{"compound": "La3SmN4", "space_group": "No. 221", "method": "DFT (PBEsol)", "remark": "doubtful: the cell and its end members may not have kept one structure", "mixing enthalpy with respect to Fm-3m SmN and Fm-3m LaN [meV atom⁻¹]": 46.21}